First-principles data

When HfSe2 [P63/mmc] is calculated with DFT (LDA) (remark: doubtful), the density of states within about 0.2 eV of the Fermi level is 0.185 states/eV per atom. When HfTiIr2Si4 [Pm] is calculated with rVV10, the density of states within about 0.2 eV of the Fermi level is 0.568 states/eV per atom. We ran DFT-PBEsol on Ti2Co2NiSi4 [P3m1] (-1.5% biaxial strain in the (11-20) plane) and found that its density of states within about 0.2 eV of the Fermi level is 0.603 states/eV per atom, its energy relative to the unstrained cell is 5.193 meV/atom and its mean in-plane stress, positive in tension is -3.450 GPa. When ZrTi3Si4 [Pm] (-3.6% uniaxial strain along [100], other dimensions held) is calculated with DFT-PBEsol, the density of states within about 0.2 eV of the Fermi level is 0.271 states/eV per atom, the energy relative to the unstrained cell is 20.86 meV/atom and the uniaxial stress, positive in tension is -12.62 GPa. When Ru₂SrBaO₆ [Imm2, No. 44] (under 20 GPa) is calculated with DFT-PBEsol, the density of states within about 0.2 eV of the Fermi level is 0.633 states/eV per atom, the spin polarisation near the Fermi level is 6.11 % and the largest spin moment on one atom is 0.617 μB. We ran DFT-PBE on MgY4ScOs2 [R-3m] (at 3 GPa) and found that its density of states within about 0.2 eV of the Fermi level is 0.810 states/eV per atom. When Sn₂CuAu [P3̄m1, No. 164] (uniaxially strained by +1.5% along [11̄00], zero transverse strain) is calculated with DFT-PBE (remark: doubtful: the k-mesh, or the interpolation on it, may be too coarse), the density of states within about 0.2 eV of the Fermi level is 0.344 states/eV per atom and the mean Fermi velocity is 10.94 10⁵ m/s. We ran DFT-PBEsol on OsTiP [P6̄2m, No. 189] (remark: doubtful: the average over energy may be far from the value at the Fermi level itself, and can even change the other way) and found that its density of states within about 0.2 eV of the Fermi level is 0.708 states/eV per atom. We ran DFT-PBEsol on Pb₂Pd [I4/mcm, No. 140] and found that its density of states within about 0.2 eV of the Fermi level is 0.490 states/eV per atom. We ran PBE+D3 on AlCuAg₂ [P3m1, No. 156] (+1.6% [112̄0] uniaxial strain) and found that its density of states within about 0.2 eV of the Fermi level is 0.206 states/eV per atom. We ran rSCAN on PtCr₃N [Pm3̄m, No. 221] (biaxial ε_∥ = +3.6%, (111) plane) and found that its density of states within about 0.2 eV of the Fermi level is 1.054 states/eV per atom, its spin polarisation near the Fermi level is 44.72 % and its largest spin moment on one atom is 2.229 μB. When RbCuAlN2 [P-4m2] is calculated with DFT (LDA), the density of states within about 0.2 eV of the Fermi level is 0.351 states/eV per atom, the spin polarisation near the Fermi level is 30.08 % and the largest spin moment on one atom is 0.320 μB. When CdSnSeTe [R3m, No. 160] is calculated with rVV10 (remark: doubtful), the density of states within about 0.2 eV of the Fermi level is 0.151 states/eV per atom. When WTaS₄ [P6̄m2, No. 187] (biaxial ε_∥ = -1%, (0001) plane) is calculated with PBE+D3(BJ), the density of states within about 0.2 eV of the Fermi level is 0.382 states/eV per atom, the energy relative to the unstrained cell is 3.444 meV/atom and the mean in-plane stress, positive in tension is -2.928 GPa. We ran WC on a 2D sheet of tantalum disulfide (in-plane strain: +4%, biaxial) and found that its density of states within about 0.2 eV of the Fermi level is 0.603 states/eV per atom and its mean in-plane stress, positive in tension is 4.133 N/m. When Sn₅C₃ [Cm, No. 8] is calculated with optB88-vdW, the density of states within about 0.2 eV of the Fermi level is 0.234 states/eV per atom.